{"compound": "reaction Ru(cymene)(chd)* → Ru(cymene)* + chd* on Ru(10-15) precovered with 5.9 CO per nm²", "system": "1.69 nm² cell, chd: 1,3-cyclohexadiene, cymene: p-cymene", "method": "harmonic transition-state theory on optB88-vdW//rev-vdW-DF2", "remark": "the same calculation in rev-vdW-DF2 missed its lab check on clean surfaces' barriers; any barrier to entering the layer is left out; may be too fast, as any rise to the separated fragments isn't counted", "log10 of the reaction probability per collision from the gas (300 °C, if the layer doesn't block it)": 0.0}
{"compound": "cleavage of the Si–H bond in the Si(OSiH3)2(SiH3)–H cluster model of native silicon oxide by NH2O⁻ in aqueous solution", "system": "3 further explicit waters, etchant at 1 mol/L, an alternative to the lowest path found, associative path", "method": "PBE0-D3(BJ)/SMD//B3LYP-D4", "remark": "this method missed its lab check; rough, as a constrained structure stands in for a saddle", "Gibbs energy barrier at 25 °C (largest rise from the reactants or any minimum reached first) [kJ/mol]": 54.6}
{"compound": "GaN", "system": "Mn–Li defect pair (Mn_Ga–Li_Ga), charge -2, Cs symmetry, local vibrational mode: the 4th highest of 8, mostly of atoms other than the defect's Li, in a phonon gap", "method": "DFT-r2SCAN", "remark": "its lab check passed, but had no case like this", "harmonic wavenumber [cm-1]": 500, "harmonic wavenumber (⁶Li in place of ⁷Li at the defect's Li) [cm-1]": 504, "harmonic wavenumber (¹⁵N in place of ¹⁴N at an N 2.03 Å from the defect's Li) [cm-1]": 493}
{"compound": "H_i defect in amorphous In-Si oxide, cation ratio In:Si = 14:1", "system": "mean over sites, Fermi level at the conduction band minimum, against ½H2", "method": "HSE06 (relaxed in HSE06)", "remark": "a learned potential made the glass; not checked against measurements", "formation energy (charge +1) [eV]": -1.23, "formation energy (charge -1, counting only the hydride at -1) [eV]": 1.55}
{"compound": "gaseous IrOI2", "system": "name: diiodooxoiridium", "method": "G0W0@ωB97X-D3(BJ)//ωB97X-D3(BJ)", "remark": "not checked against measurements", "binding energy of occupied level 7 (counted from the highest, with levels of like energy grouped) [eV]": 10.6, "binding energy of occupied level 8 (counted from the highest, with levels of like energy grouped) [eV]": 11.0, "binding energy of occupied level 9 (counted from the highest, with levels of like energy grouped) [eV]": 11.1, "binding energy of occupied level 10 (counted from the highest, with levels of like energy grouped) [eV]": 11.6, "binding energy of occupied level 11 (counted from the highest, with levels of like energy grouped) [eV]": 11.7, "binding energy of occupied level 12 (counted from the highest, with levels of like energy grouped) [eV]": 11.9}
{"compound": "GaF3(01-12) at its sixfold site", "system": "reaction Ga(NMe2)2* + F* + HNMe2(g) → Ga(NMe2)3* + HF(g) at a top Ga atom (originally bonded to 6 F), 2.01 nm² cell", "method": "r2SCAN+rVV10", "remark": "not checked against measurements; a state may be metastable", "reaction energy of the ligand's uptake [eV]": 0.22}
{"compound": "TaC", "space_group": "Fm-3m", "system": "free-standing 0.89 nm thick (100) film, 4 atomic layers", "method": "DFT-r2SCAN", "remark": "this method missed its lab check on elements' work functions", "work function [eV]": 3.44}
{"compound": "monoclinic ZrO2", "system": "substitutional Ru on the Zr site, charge 0, spin 1, about C1 symmetry, nucleus: Ru with 6 O at 1.89 to 2.17 Å, part of the defect and with the most spin", "method": "PBEsol on HSE06 geometries", "remark": "transition-metal guests' couplings missed their lab check; the orbital term is left out, and may be large", "isotropic ¹⁰¹Ru hyperfine coupling a [MHz]": 46.1, "axial ¹⁰¹Ru hyperfine coupling b (A∥ = a + 2b) [MHz]": -18.4}
{"compound": "α-quartz SiO2(0001) with 9.7 geminal silanols per nm²", "system": "reaction O-H* + InMe3 → O-InMe2* + CH4 (first ligand exchange), 1.44 nm² cell", "method": "ωB97M-V//r2SCAN+rVV10 with a CCSD(T) cluster correction", "remark": "r2SCAN+rVV10 missed its lab check on barriers", "activation barrier (from the adsorbed state) [eV]": 0.69, "transition-state energy (relative to the separated reactants) [eV]": -0.04, "reverse barrier (from the adsorbed products) [eV]": 2.14, "overall barrier (largest rise from any state to a later one, desorption included) [eV]": 0.69}
{"compound": "TiSi2", "space_group": "Fddd, #70", "system": "random distribution of W on the Ti sublattice, 6.2 per 100 lattice sites, or 19% of the Ti sites, atoms at rest, averaged over directions", "method": "PBEsol + Kubo-Greenwood", "remark": "the extrapolation to zero broadening is over 20% unsure", "residual resistivity [μΩ cm]": 35.5, "residual resistivity per defect concentration [μΩ cm per % of sites]": 5.7}
{"compound": "WSe2", "system": "Se primary knock-on atom (PKA), 2H polytype, bonded to 3 W, 150-atom cell at 0 K, at r2SCAN+rVV10's lattice, kicked along [0.8 -1 0.2 -0.14], 60° from pointing at a bonded neighbour, on a line that passes 1.5 Å from the Se atom 3.0 Å ahead, one trajectory after a recoil of 15.7 eV", "method": "PBEsol on r2SCAN geometries", "remark": "not checked against measurements; may be off, as a trajectory didn't conserve energy well", "potential energy over the perfect crystal's (at the trajectory's highest frame) [eV]": 11.22}
{"compound": "reaction H2* → 2 H* on Al-terminated γ-TiAl(110) precovered with 8.8 H per nm²", "system": "1.37 nm² cell", "method": "r2SCAN+rVV10//rev-vdW-DF2", "remark": "not checked against measurements; the slab's lower magnetic state isn't used", "reaction energy (each species adsorbed separately) [eV]": -0.41}
{"compound": "zinc-blende ZnS", "space_group": "F-43m", "system": "Ti on Zn's site, charge +2, atom: Zn with 4 S at 2.30 to 2.46 Å, 3.9 Å from the defect", "method": "r2SCAN ΔSCF", "remark": "such values missed their lab check, which had only other elements", "core-level Zn 2p binding-energy shift (relative to the perfect crystal) [eV]": 0.85, "initial-state part of the Zn 2p shift (relative to the perfect crystal) [eV]": 0.89, "final-state (screening) part of the Zn 2p shift (relative to the perfect crystal) [eV]": -0.04}
{"compound": "OH-terminated amorphous InGaZnO4 (6.9 OH nm⁻²)", "system": "band of the C-C stretch of CH3 bonded to C (mixed with the wag of SiH2 bonded to N and O; the lower in wavenumber of 2 such; 2 modes per cell) at the reacting site before the step O-H* + O-SiH2(NEt2)* → (O)2SiH2* + HNEt2 (earlier: SiH2(NEt2)2 binds at O-H and loses NEt2 as HNEt2), 1.2 nm² cell", "method": "DFT-PBEsol", "remark": "such values missed their lab check in r2SCAN+rVV10; one small patch, and a learned potential made the glass", "harmonic wavenumber (intensity-weighted mean) [cm-1]": 906}
{"compound": "chlorinated (-111)-oriented slab of monoclinic HfO2 with 9.2 × 10¹⁴ chlorine atoms per cm²", "system": "ligand transfer Cl* + HI → I* + HCl, which hands I to a top Hf atom (originally bonded to 4 O and 3 Cl), 1.31 nm² cell", "method": "r2SCAN+rVV10", "remark": "a far lower form of the product probably exists; includes the strain of a crowded layer; the product has a lower form", "zero-point correction to the reaction energy (from the separated reactants to the separated products) [eV]": 0.02}
{"compound": "fluorinated α-Al2O3(0001), with 15.3 F per nm²", "system": "ligand transfer F* + In(CH3)3 → CH3* + InF(CH3)2, which hands CH3 to a top Al atom (originally bonded to 3 O and 3 F), 1.37 nm² cell", "method": "r2SCAN+rVV10", "length of the new C-Al bond in the product [Å]": 2.03}
{"compound": "amorphous In-Ga-Zn oxide (In:Ga:Zn = 2:1:1)", "system": "O atom (neighbours Ga at 1.82 Å (which has 4 O), Zn at 2.08 Å (4 O), Zn at 2.09 Å (4 O), In at 2.26 Å (4 O); 2.1 Å from the defect) at an O vacancy (charge 0; the missing O was bonded to 1 In and 2 Ga; nearest metals In at 1.6 Å, Ga at 1.7 Å, Ga at 2.2 Å, Zn at 3.4 Å and Zn at 3.5 Å)", "method": "DFT-r2SCAN", "remark": "such values missed their lab check; a learned potential made the glass", "quadrupole coupling C_Q of ¹⁷O [MHz]": 2.51, "field-gradient asymmetry η": 0.71}
{"compound": "GaP", "system": "migration of the C interstitial, path: the lowest for long-range travel, charge +2", "method": "DFT-PBEsol", "remark": "not checked against measurements", "migration barrier [eV]": 1.27, "migration volume (positive if pressure raises the barrier) [Å³]": 4.2, "slope of the migration barrier with tensile biaxial strain in the (001) plane (minimum over orientations) [meV/%]": -67, "slope of the migration barrier with tensile biaxial strain in the (001) plane (maximum over orientations) [meV/%]": 61, "slope of the migration barrier with tensile strain under uniaxial stress along [110] (minimum over orientations) [meV/%]": -64, "slope of the migration barrier with tensile strain under uniaxial stress along [110] (maximum over orientations) [meV/%]": 53}
{"compound": "SiC", "space_group": "P63mc, #186", "system": "N_i at the C core of the vacancy-type Frank partial, 4H polytype, Burgers vector 1/4[0001], line along ⟨11-20⟩, fault plane (0001), lowest core structure found, one defect per 12.3 Å of line", "method": "dielectric-dependent r2SCAN hybrid on r2SCAN geometries", "remark": "the same calculation in r2SCAN missed its lab check in Si; the clean core has a lower form, which was corrected for; the core shifts or is rebuilt, so it depends on the defects' spacing", "binding energy to the dislocation (positive if they attract, Fermi level at mid-gap, charge +1 at the core and 0 in the bulk) [eV]": 4.23}
{"compound": "bare β-Si3N4 (0001) surface", "system": "F atom (bonded to C; F-C 1.31 Å) of intact adsorbed octafluorocyclobutane, coverage 0.67 per nm²", "method": "r2SCAN ΔSCF on r2SCAN+rVV10 geometries", "remark": "its lab check passed, but had no case like this; the surface is metastable, as it has a lower form; at best metastable, as a reacted form is lower", "core-level F 1s binding energy (from the vacuum level of the adsorbate-free surface, calibrated to one measured line) [eV]": 694.73}
{"compound": "reaction Ir(EtCp)(chd)* → Ir(cyclo[C(CHCH3)CHCHCHCH])(chd)* + H* on Ir(111) precovered with 5.6 NH per nm²", "system": "1.61 nm² cell, chd: 1,3-cyclohexadiene", "method": "rev-vdW-DF2", "remark": "this method missed its lab check on clean surfaces' barriers; the barrier may be too high, as the path starts above the reactants' lowest state; counts from the reactant's rearranged layer; the top may be too high, as its layer is in a higher form than the reactant's; the search may have missed a lower arrangement of the layer", "energy of the transition state relative to the gas-phase reactant [eV]": 0.60}
{"compound": "cubic Sc2O3", "system": "substitutional N on the O site, net spin 1 μB at charge 0 and 0 μB at charge -1", "method": "r2SCAN + one-dimensional multiphonon theory with HSE06 coupling", "remark": "from an extrapolated curve; other routes probably dominate; near or past the s-wave limit, so it only shows fast capture; such values missed their lab check badly, and real capture can be far faster", "direct multiphonon capture cross-section at 300 K (hole capture at charge -1) [cm²]": 1.4e-14}
{"compound": "amorphous Ga2O3 (a-Ga2O3)", "system": "O atom (bonded to 3 Ga; 2.99 Å from the defect) at an O vacancy holding one H (charge -1; as H on metal; the missing O was bonded to 3 Ga; nearest metals Ga at 1.5 Å, Ga at 1.7 Å, Ga at 2.0 Å, Ga at 3.1 Å and Ga at 3.3 Å)", "method": "DFT-r2SCAN", "remark": "such values missed their lab check; a learned potential made the glass; metals trap two of the electrons", "quadrupole coupling C_Q of ¹⁷O [MHz]": 5.26, "field-gradient asymmetry η": 0.05}
{"compound": "Al2O3 on (0001) GaN", "system": "Ga atom (bonded to 2 O at 1.84 to 1.97 Å and 2 N at 1.94 to 1.95 Å; 2.1 Å from the defect's centre; 0.3 Å into the GaN from the interface at the Ga face (0001) of GaN) at interstitial H (charge +1; 1.3 Å into the GaN from the interface at the Ga face (0001) of GaN) in a stack", "method": "PBEsol ΔSCF on HSE06 geometries", "remark": "atoms' shifts narrowly missed their lab check; one small model of the interface; the glass has partly ordered", "core-level Ga 2p binding-energy shift (relative to the same atom without the defect) [eV]": 0.91, "initial-state part of the Ga 2p shift (relative to the same atom without the defect) [eV]": 0.87, "final-state (screening) part of the Ga 2p shift (relative to the same atom without the defect) [eV]": 0.04}
{"compound": "a-In-Zn-O (cation ratio In:Zn = 1:2)", "system": "O atom (neighbours Zn at 1.96 Å (which has 4 O), Zn at 2.05 Å (4 O), In at 2.22 Å (6 O), In at 2.24 Å (5 O)), defect-free, quenched sample 1, 1 eV broadening, energy scale calibrated to ZnO's measured peak", "method": "r2SCAN with half a core hole", "remark": "such values missed their lab check; a learned potential made the glass", "onset of the O K-edge absorption (where the cross-section reaches 0.25 Mb) [eV]": 531.05, "centroid of the O K-edge absorption (over 528 to 548 eV) [eV]": 538.75, "peak energy of the O K-edge absorption (1st of 2 peaks) [eV]": 532.7, "peak energy of the O K-edge absorption (2nd of 2 peaks) [eV]": 537.9}
{"compound": "SiO2 on Si(001), model 3", "system": "Si dangling bond (backed by three Si, a model of the Pb1 centre) near the interface, 1.0 Å into the Si from interface 1, total charge -1, reaction: Si-H → H in one of that atom's back bonds", "method": "DFT-r2SCAN", "remark": "one path at one site in one model; a carrier stays in the bands, so the reacting atoms have another charge; only H's modes are counted, with one too many at the saddle; the same calculation in HSE06 missed its lab check", "zero-point correction to the forward barrier (with hydrogen) [eV]": -0.018, "zero-point correction to the forward barrier (with deuterium) [eV]": -0.013, "zero-point correction to the reverse barrier (with hydrogen) [eV]": -0.006, "zero-point correction to the reverse barrier (with deuterium) [eV]": -0.004, "zero-point correction to the reaction energy (with hydrogen) [eV]": -0.012, "zero-point correction to the reaction energy (with deuterium) [eV]": -0.008}
{"compound": "amorphous InGaZnO_x (In/Ga/Zn molar ratio 2/1/2)", "system": "O atom (bonded to 1 In, 1 Ga and 2 Zn; to 1 In and 2 Zn without the defect; 3.44 Å from the defect) at interstitial H (charge +1; as a hydroxyl; nearest metals Zn at 2.3 Å, Ga at 2.5 Å, Zn at 2.5 Å, In at 2.7 Å and Ga at 2.9 Å)", "method": "DFT-r2SCAN", "remark": "not checked against measurements; a learned potential made the glass; without the cell's charged background, about 0.2 eV higher per unit of positive charge; with the core hole its sign may differ", "initial-state O 1s binding-energy shift (relative to its element's mean in the defect-free film) [eV]": -0.11, "initial-state O 1s binding-energy shift (relative to the same atom without the defect) [eV]": 0.38}
{"compound": "SiH4* → SiH3* + H* on Br-precovered, Si-terminated TaSi2(10-12) (7.9 Br/nm²)", "system": "1.53 nm² cell", "method": "RPBE//rev-vdW-DF2", "remark": "the layer has a lower arrangement that the search missed; the surface itself rearranges; the layer rearranges into a higher form than its reference, and a lower one may exist; may include a further rebuilding of the surface; getting through the layer probably has a higher barrier; it binds differently on the clean surface", "energy of the transition state less that on the clean surface, both relative to the gas [eV]": 1.98}
{"compound": "otherwise H-covered Si(001)-2×1", "system": "band of the antisymmetric deformation of GeH3 bonded to Si (mixed with the antisymmetric deformation of GeH3 bonded to Sn; 2 modes per cell) at the reacting site after the step Ge2H6(g) → GeH3* + GeH3* (at the two atoms of one dimer (bare Si and bare Sn)), 2.4 nm² cell", "method": "DFT-PBEsol", "remark": "not checked against measurements; the product may have lower forms; rough, from few k-points", "infrared intensity (per cell, summed over both in-plane directions) [km/mol]": 63}
{"compound": "AlN(10-10) fully covered with Al-OH and N-H groups (one OH per top Al, one H per top N)", "system": "O atom (bonded to Mo; one of 2 alike) of intact adsorbed MoO2Cl2, coverage 1.08 per nm²", "method": "HSE06 ΔSCF on r2SCAN+rVV10 geometries", "remark": "not checked against measurements; the surface is metastable, as it has a lower form", "core-level O 1s binding-energy shift (relative to O bonded to Mo in gaseous MoO2Cl2) [eV]": -2.61}
{"compound": "ZnTe (F-43m) with Al on 6.25% of the Zn sites (1.1×10²¹ cm⁻³)", "system": "periodic array of neutral dopants, at the undoped r2SCAN+rVV10 lattice, no spin-orbit coupling", "method": "HSE06 on r2SCAN geometries", "remark": "not checked against measurements", "dopant scattering potential for electrons (rms matrix element times cell volume, between states 1.03 Å⁻¹ apart and 0.39 eV from the band edge) [eV Å³]": 49}
{"compound": "Mo", "space_group": "Im-3m, #229", "system": "random distribution of Hf on the Mo sublattice, 3.0 per 100 lattice sites", "method": "DFT-PBEsol", "density [g/cm³]": 10.7, "volume change from the perfect crystal with as many sites (uncertain by 0.5 points or more) [%]": 0.8}